Simulation summary

Crystal; Space group; Functional; Mass density [g/cm3]; Decomposition energy ΔEd (compound minus competing phases) [meV per atom]; E_coh per atom [eV/atom]
Mg2N3Nb; Cmc21; DFT (r2SCAN); 3.86; 44; 5.23